Calculated properties

CsCoGeO<sub>4</sub> in Pna2<sub>1</sub>, orthorhombic by PBE+U => largest spin moment on one atom 3.030 μB
Ca3Ni4Ga4 in I-43m by PBE => largest spin moment on one atom 0.000 μB
Cu<sub>2</sub>SiO<sub>4</sub> in I-42m, tetragonal by r2SCAN+rVV10 (remark: not the ground state) => largest spin moment on one atom 0.689 μB
sodium gadolinium sulfide (NaGdS<sub>2</sub>) in R-3m, rhombohedral by r2SCAN => largest spin moment on one atom 6.764 μB